Calculations on a Cr atom (in C4CrO4; bonded to 4 C, and to 3 Ir of the surface) of reacted Cr(CO)6 (split into C4CrO4 (on Ir) and 2 × CO (on Ir)) on bare (111)-oriented iridium surface (coverage 0.98 × 10¹⁴ cm⁻²) with RPBE ΔSCF on r2SCAN+rVV10 geometries (remark: its lab check passed, but had no case like this; its calibration, in a metal, may not carry over; other products may be lower; less sure for a transition metal in a compound) yield a BE(Cr 2p3/2) relative to the Fermi edge with single-line experimental calibration of 573.84 eV.
Calculations on a Cr atom (bonded to 6 C) of gaseous hexacarbonylchromium (Cr(CO)6) (free molecule) with RPBE ΔSCF on r2SCAN+rVV10 geometries (remark: its calibration, in a metal, may not carry over; less sure for a transition metal in a compound) yield a Cr 2p3/2 CEBE (vs. vacuum, calibrated to one measured line) of 581.59 eV.
Calculations on a Cr atom (bonded to 6 C) of intact adsorbed Cr(CO)6 on bare Si(100), with buckled dimers (p(2×2)) (coverage 0.85 per nm²) with r2SCAN ΔSCF on r2SCAN+rVV10 geometries (remark: its lab check passed, but had no case like this; its calibration, in a metal, may not carry over; less sure, as electrons probably drifted into a level that the hole pulls down; less sure for a transition metal in a compound) yield a Cr 2p3/2 binding energy (referenced to the vacuum level of the adsorbate-free surface, calibrated to one measured line) of 580.14 eV.
Calculations on a Cr atom (bonded to 2 O and 2 Cl) of gaseous dichlorodioxochromium (CrO2Cl2) (free molecule) with r2SCAN ΔSCF on r2SCAN+rVV10 geometries (remark: its calibration, in a metal, may not carry over; functionals disagree widely; less sure for a transition metal in a compound) yield a Cr 2p3/2 CEBE (vs. vacuum, calibrated to one measured line) of 586.74 eV.